First-principles data

BeCdSi2P4 (space group #82) was studied in LDA, where its direction-averaged hole mass m_h (harmonic mean) equals 0.302 m₀.
The (11-20) surface plane of Hf2AlN (hafnium aluminum nitride) (space group #166) (d_slab = 4.7 Å) was studied in r2SCAN, where its work function Φ equals 3.53 eV.
The neutral Zr vacancy in Zr2Co2Al intermetallic (space group #71) (30-site supercell, all Δμ = 0 relative to the elemental phases) was studied in BEEF-vdW (remark: doubtful: it includes the strain energy of another functional's geometry), where its defect formation enthalpy ΔH_f equals 3.24 eV.
Within PBEsol, ThTlAuSe3 (thorium thallium gold selenide) (space group #63) is found to have a median energy of optical transitions of 3.768 eV.
The (11-20) surface plane of Cr2HfVN4 (chromium hafnium vanadium nitride) (space group #160) (d_slab = 6.0 Å) was studied in PBEsol+DMFT, where its max. long-lived d moment (PM state) equals 4.145 Bohr magnetons and its largest instantaneous d-shell magnetic moment equals 4.255 Bohr magnetons.
A free-standing 2D crystal of zirconium diselenide (space group #166) (1 monolayer) was studied in r2SCAN+D3(BJ)-ATM, where its m_e* equals 0.41 m₀.
Ru4FeAl5 intermetallic (space group #123) was studied in PBEsol+DMFT, where its max. long-lived d moment (PM state) equals 0.965 Bohr magnetons, its largest instantaneous d-shell magnetic moment equals 1.905 Bohr magnetons and its quasiparticle mass enhancement equals 1.570.
Within PBEsol, the (110) surface plane of Y2IrNi intermetallic (space group #225) (d_slab = 9.5 Å) is found to have a work function Φ of 3.39 eV.